Compound & System & Theory & Remark & Result \\
\hline
the reaction MoO(OH)I2* + H* → MoOI2* + H2O* on Mo(111) & - & harmonic transition-state theory on RPBE//rev-vdW-DF2 & the barrier may be far too high, as the path may not begin at the reactant's lowest pose; probably too high; only an estimate, as no saddle converged & base-10 logarithm of the per-site forward rate constant in s⁻¹ at 200 °C and unit coverages -12.4; base-10 logarithm of the per-site forward rate constant in s⁻¹ at 300 °C and unit coverages -7.8; base-10 logarithm of the per-site forward rate constant in s⁻¹ at 400 °C and unit coverages -4.5 \\
the reaction star-C4* → CCC* + C* on Ru(0001) & star-C4: three bare carbon atoms around a fourth & harmonic transition-state theory on r2SCAN+rVV10//rev-vdW-DF2 & the same calculation in rev-vdW-DF2 missed its lab check on barriers & base-10 logarithm of the forward reaction rate constant in s⁻¹ at 200 °C 6.4; base-10 logarithm of the forward reaction rate constant in s⁻¹ at 300 °C 7.6; base-10 logarithm of the forward reaction rate constant in s⁻¹ at 400 °C 8.5; log10 of the backward rate constant in site⁻¹ s⁻¹ at 300 °C and unit coverages -0.5 \\
breakdown of CH$_3$N(C)CH$_2$CH$_2$N(CH)CH$_3$ already adsorbed on Al/Ni-terminated NiAl(110) into CH$_3$N(C)CH$_2$CH$_2$NCH$_3$* and CH* & - & harmonic transition-state theory on rev-vdW-DF2 & this method missed its lab check on barriers & base-10 logarithm of the forward reaction rate constant in s⁻¹ at 200 °C 6.4; base-10 logarithm of the forward reaction rate constant in s⁻¹ at 300 °C 7.6; base-10 logarithm of the forward reaction rate constant in s⁻¹ at 400 °C 8.5; log10 of the backward rate constant in site⁻¹ s⁻¹ at 300 °C and unit coverages 5.8 \\
decomposition of surface-bound SiI$_2$CH$_3$ to surface-bound CH$_3$ and SiI$_2$ on silicon-terminated Mo$_3$Si(110) & - & harmonic transition-state theory on optB88-vdW//rev-vdW-DF2 & the same calculation in rev-vdW-DF2 missed its lab check on barriers & base-10 logarithm of the forward reaction rate constant in s⁻¹ at 200 °C -3.2; base-10 logarithm of the forward reaction rate constant in s⁻¹ at 300 °C -0.5; base-10 logarithm of the forward reaction rate constant in s⁻¹ at 400 °C 1.5; log10 of the backward rate constant in site⁻¹ s⁻¹ at 300 °C and unit coverages 1.8 \\
surface reaction Ti(CH$_3$C(CH$_2$)CH$_3$)Br$_3$(ads) → TiBr$_3$(ads) + CH$_3$C(CH$_2$)CH$_3$(ads) on Al-terminated γ-TiAl(110) & - & harmonic transition-state theory on rev-vdW-DF2 & this method missed its lab check on barriers; the barrier may be far too high, as the path may not begin at the reactant's lowest pose; no saddle, as the path falls straight to the products & base-10 logarithm of the forward reaction rate constant in s⁻¹ at 200 °C 10.6; base-10 logarithm of the forward reaction rate constant in s⁻¹ at 300 °C 11.3; base-10 logarithm of the forward reaction rate constant in s⁻¹ at 400 °C 11.7; log10 of the backward rate constant in site⁻¹ s⁻¹ at 300 °C and unit coverages 8.1 \\
*WO$_2$Cl$_2$ + *Zn → *WO$_2$Cl + *ZnCl on W(110) & - & harmonic transition-state theory on RPBE//rev-vdW-DF2 & a pose with a barely broken bond is lower; only an estimate, as no saddle converged & base-10 logarithm of the per-site forward rate constant in s⁻¹ at 200 °C and unit coverages 11.5; base-10 logarithm of the per-site forward rate constant in s⁻¹ at 300 °C and unit coverages 11.6; base-10 logarithm of the per-site forward rate constant in s⁻¹ at 400 °C and unit coverages 11.8 \\
Cl atom transfer from adsorbed TaCl$_5$ to the Al-terminated Al$_3$Ta(110) surface, leaving TaCl$_4$* & - & harmonic transition-state theory on optB88-vdW//rev-vdW-DF2 & the same calculation in rev-vdW-DF2 missed its lab check on barriers; the program warned about an electronic state & base-10 logarithm of the forward reaction rate constant in s⁻¹ at 200 °C 9.6; base-10 logarithm of the forward reaction rate constant in s⁻¹ at 300 °C 10.1; base-10 logarithm of the forward reaction rate constant in s⁻¹ at 400 °C 10.5; log10 of the backward rate constant in site⁻¹ s⁻¹ at 300 °C and unit coverages 1.6; log10 of the reaction probability per gas-surface collision at 300 °C 0.0 \\
the reaction H2O* + O* → 2 OH* on Si-terminated TaSi2(10-12) & - & harmonic transition-state theory on rev-vdW-DF2 & this method missed its lab check on barriers; the surface itself rearranges & base-10 logarithm of the per-site forward rate constant in s⁻¹ at 200 °C and unit coverages 11.3; base-10 logarithm of the per-site forward rate constant in s⁻¹ at 300 °C and unit coverages 11.3; base-10 logarithm of the per-site forward rate constant in s⁻¹ at 400 °C and unit coverages 11.3 \\